Simulation summary

r2SCAN+rVV10 gives Al2Co4ScTi (P4/mmm) a magnetic moment of 0.13 μB per atom.
HSE06 gives V4WZr (F-43m) a density of states N(E) averaged over approximately E_F ± 0.2 eV of 1.128 states/eV per atom, a C11 of 172.2 GPa, a C12 of 225.3 GPa and a C44 of 27.11 GPa.
PET-OMat-S (machine-learned potential) gives Al2O6W (P-31m) a bulk elastic modulus of 239 GPa.
PBEsol gives CdMg2Pt3Zn2 (Immm) (remark: without LO-TO splitting) a highest optical phonon frequency at Γ of 283 cm⁻¹.